## GaN, beryllium interstitial defect neighboring phosphorus substituting for nitrogen, charge +1, spin 1/2, about Cs symmetry, nucleus: Ga with 4 N at 1.93 to 1.97 Å, 3.88 Å from the atom with the most spin
PBEsol on HSE06 geometries results
remark: this charge is never the stable one
quadrupole coupling eQVzz/h of ⁶⁹Ga: 8.73 MHz
net spin on the atom (in its Voronoi cell): 0.006 electrons